Simulation summary

## restructured a-SiO₂ terminated by free OH after adsorption of 5.5 HF molecules per nm², removal of one surface atom as H2O(g), 1.45 nm² supercell
RPBE//r²SCAN+rVV10 results
remark: not checked against measurements; a rebuilt layer, which a real surface needn't reach; an upper bound; one patch of a glass that a learned potential made
lowest removal energy found among the sites, with any ligands supplied by the surface: 0.09 eV